DFT results

Task: estimate the r2SCAN result for rhodium replacing vanadium (Rh_V) (site 2 of 3) in Ba2 O9 V3 [P21, monoclinic] (1 of 6 replaced).
Answer: cell spin magnetic moment 2 μB and highest spin moment of any atom 0.695 μB

Task: estimate the GAM result for a neutral strontium monovacancy (V_Sr) in Mn1 O6 Sr2 W1 [P21/c, monoclinic] (40-atom supercell) (remark: not the ground state).
Answer: cell spin magnetic moment 18 μB and highest spin moment of any atom 4.336 μB

Q: What does r2SCAN give for Mg2Sc3Ag [P4/mmm]?
A: The a is 3.518 Å, the unit cell dimension c is 10.69 Å, the volumetric mass density is 3.659 g/cm^3, the mean nearest-neighbour (NN) spacing is 3.031 Å and the average distance between Mg and its 14 nearest neighbours is 3.290 Å.

Task: estimate the MS1 result for tellurium replacing selenium (Te_Se) (next to 2 Cd and 2 Zn) in ordered Cd0.25Zn0.75Se [Amm2, orthorhombic] (1 of 16 replaced) (remark: doubtful: it includes the strain energy of another functional's geometry).
Answer: substitution energy E_sub 0.73 eV

Q: What does HSE06 give for ordered In0.25Al0.125Ga0.625Sb0.25As0.75 [Fmm2, orthorhombic]?
A: The average distance between Ga and its 4 nearest neighbours is 2.534 Å.

Q: What does r2SCAN give for Cu1 In3 Ni1 [P3m1, trigonal]?
A: The mean density of states in a window of roughly ±0.4 eV centred on EF is 0.244 states/eV per atom.

Task: estimate the r2SCAN result for niobium replacing lanthanum (Nb_La) in zircon-type LaVO4 (1 of 6 replaced).
Answer: substitution energy E_sub 6.07 eV

Q: What does SevenNet-0 (machine-learned potential) give for Co3 Ge2 Si2 [Cm, monoclinic]?
A: The compression modulus is 138 GPa.

Q: What does PBEsol+D3 give for the (100) surface plane of B1 Ba1 F5 [Pmn21, orthorhombic] (5.0-Å-thick slab) (remark: doubtful: it includes the strain energy of another functional's geometry)?
A: The specific surface energy is 0.39 J m-2.

Task: estimate the HSE06 result for a neutral Ti vacancy (next to 6 N) in Ti2Nb4CN5 [P1] (36-atom cell).
Answer: mean density of states in a window of roughly ±0.4 eV centred on EF 0.309 states/eV per atom

Task: estimate the HSE06 result for hafnium replacing yttrium (Hf_Y) (next to 6 S) in S2 Se1 Y3 [P-3m1, trigonal] (1 of 12 replaced).
Answer: mean density of states in a window of roughly ±0.4 eV centred on EF 0.425 states/eV per atom

Q: What does GW (G0W0@r2SCAN) give for a neutral S-on-Se antisite (site 1 of 4) in ZrSSe [P3m1] (36-atom cell)?
A: The calculated maximum gap around the Fermi energy is 1.044 eV and the calculated energy gap between occupied and unoccupied states is 1.044 eV.
Experimentally, ZrSSe (P-3m1) has a band gap of 1.46 eV (single crystal, n-type, approximate).

Q: What does r2SCAN give for the (101) surface plane of Au1 La2 Pt2 [P4/mbm, tetragonal] (12.1-Å-thick slab)?
A: The mean nearest-neighbour (NN) spacing is 2.860 Å, the distance between the top and bottom atomic planes of the slab is 11.34 Å and the minimum nearest-neighbour distance is 2.640 Å.

Q: What does PBEsol give for B1 Pt4 [R-3m, rhombohedral]?
A: The calculated bandgap is 0.00 eV.

Task: estimate the LDA result for Al3 La2 Zn2 [Cmcm, orthorhombic].
Answer: mean density of states in a window of roughly ±0.4 eV centred on EF 0.613 states/eV per atom, VRH shear modulus G 42.29 GPa, aggregate Young's modulus Y (VRH) 105.5 GPa and polycrystalline Poisson's ratio ν (Hill average) 0.247

Task: estimate the SCAN result for zinc replacing aluminum (Zn_Al) (site 1 of 3) in Al5 As6 Ga1 [C222, orthorhombic] (1 of 10 replaced).
Answer: calculated maximum gap around the Fermi energy 1.598 eV and calculated energy gap between occupied and unoccupied states 0.000 eV

Q: What does optB88-vdW give for a neutral V-on-Ta antisite in VTaO4 [P2/c] (24-atom cell)?
A: The cell spin magnetic moment is 8 μB and the highest spin moment of any atom is 1.681 μB.

Q: What does EV93 give for the (11-20) surface plane of ordered AlP0.25As0.25Sb0.5 [P3m1, trigonal] (4.1-Å-thick slab)?
A: The ionization potential is 5.17 eV.

Task: estimate the r2SCAN result for a neutral indium monovacancy (V_In) (site 2 of 3) in ordered In0.375Ga0.625P0.875As0.125 [Cm, monoclinic] (32-atom supercell).
Answer: mean outward NN displacement Δr around the defect -0.129 Å and largest host-atom relaxation distance 0.370 Å

Q: What does LDA give for the (101) surface plane of Fe1 In2 S4 [I-42m, tetragonal] (4.9-Å-thick slab)?
A: The net spin moment is 0.57 μB per atom.

Task: estimate the r2SCAN+D3(BJ) result for PtTeSe4 [P-1].
Answer: VRH shear modulus G 16.59 GPa, aggregate Young's modulus Y (VRH) 43.12 GPa and polycrystalline Poisson's ratio ν (Hill average) 0.299

Q: What does r2SCAN+D4 give for the (001) surface plane of Br2 K2 O1 Rb2 [I4/mmm, tetragonal] (8.6-Å-thick slab)?
A: The E_vac − E_CBM is 0.84 eV.

Task: estimate the vdW-DF-cx result for a neutral Se vacancy (next to 4 Ni) in Ni5GaSe8 [I-4m2] (28-atom cell, from the pure elements) (remark: doubtful: it includes the strain energy of another functional's geometry).
Answer: formation energy 2.07 eV

Q: What does r2SCAN give for the (100) surface plane of Cs1 Hg1 Na1 Te2 [I-4m2, tetragonal] (9.5-Å-thick slab)?
A: The specific surface energy is 0.22 J m-2.

Q: What does r2SCAN give for ordered MgIn0.8Ga0.2 [P4/mmm, tetragonal]?
A: The mean density of states in a window of roughly ±0.4 eV centred on EF is 0.345 states/eV per atom.

Task: estimate the B1WC result for a neutral hydrogen monovacancy (V_H) in heterogenite-3R (HCoO2) (64-atom supercell) (remark: doubtful: the cell's symmetry or starting geometry may have kept it from a lower structure).
Answer: calculated maximum gap around the Fermi energy 1.825 eV, calculated energy gap between occupied and unoccupied states 1.187 eV and highest spin moment of any atom 0.225 μB

Q: What does EAM (force field) give for Ti2Mo3 [C2/m]?
A: The average volume per atom is 16.4 Å3/atom.

Task: estimate the PBEsol result for Ag1 Pt2 Te3 [P-3m1, trigonal] (remark: without LO-TO splitting).
Answer: highest phonon wavenumber at q = 0 (without LO–TO splitting) 199 cm-1

Q: What does HISS give for the (11-20) surface plane of F6 In1 V1 Zn1 [P312, trigonal] (5.3-Å-thick slab)?
A: The E_vac − E_CBM is 2.28 eV.

Task: estimate the PBEsol result for a free-standing 2D crystal of Hf3 S3 Se2 Te1.
Answer: WF 5.06 eV

Task: estimate the HSE06 result for the (010) surface plane of Au2 Bi1 In1 Sn1 [C2/m, monoclinic] (8.9-Å-thick slab) (remark: doubtful).
Answer: mean density of states in a window of roughly ±0.2 eV centred on EF 0.241 states/eV per atom

Q: What does r2SCAN+SOC give for Y2Ge3 [Immm]?
A: The average volume per atom is 21.8 Å3/atom.